First-principles data

| compound | space group | system | method | result |
|---|---|---|---|---|
| rhombohedral Bi₂FeInO₆ | R3, No. 146 | neutral O vacancy defect (4-fold site), 30-atom cell | r²SCAN | total spin moment ms of the cell 15 Bohr magnetons; maximum site-projected spin moment 4.083 Bohr magnetons |
| Cs3VO2S2 | Imm2 | (100) surface, 6.5 Å film | HSE06 | calculated direct band gap 3.641 eV |